First-principles data

r²SCAN run on silicon disulfide (SiS2), two-dimensional (2D) nanosheet finished: electron affinity = 3.00 eV